Compound  Space group  System  Theory  Remark  Result
Ta-Pd compound TaPd  P4/nmm  -  LAK  -  E<sub>form</sub> -0.31 eV/atom
ScTi<sub>3</sub>C<sub>4</sub> (scandium titanium carbide)  Cmmm  (010) plane strained biaxially by +1.5%  DFT-PBEsol  -  mean atomic volume 10.7 A^3/atom
MgZn<sub>3</sub>O<sub>4</sub> (magnesium zinc oxide)  Amm2  uniaxial strain ∥ [001]: +2.25%  DFT-PBE  -  mean atomic volume 13.0 A^3/atom
CdSn<sub>2</sub>GeO<sub>4</sub>  Cm  under 1.5 GPa pressure  rev-vdW-DF2  -  a 4.850 Å; lattice parameter b 4.628 Å; length of lattice vector c 11.15 Å; calculated density 6.538 g/cm3; nearest-neighbor distance averaged over all atoms 2.109 Å; minimum first-shell distance around Cd 2.230 Å
C11b niobium disilicide  I4/mmm  (001) plane strained biaxially by +1%  PET-OMat-S (machine-learned potential)  -  lowest optical-branch frequency at the BZ center (negative for an imaginary mode) 226.2 cm-1
CdSnS<sub>2</sub> (cadmium tin sulfide)  P4/nmm  -  SevenNet-0 (machine-learned potential)  doubtful: it includes the strain energy of another functional's geometry  E<sub>form</sub> -0.30 eV/atom
Pt<sub>3</sub>PdGeSi<sub>3</sub>  Pm  +1% biaxial strain parallel to (010), zero out-of-plane strain  DFT-r2SCAN  -  N(E) within ~0.2 eV of E<sub>F</sub> 0.243 states/eV per atom; elastic strain energy 3.477 meV atom⁻¹; average of the two in-plane principal stresses (tension taken as positive) 3.619 GPa
Ge<sub>2</sub>SSe  -  ultrathin sheet  DFT (LDA)  -  valence band maximum below the vacuum level 4.49 eV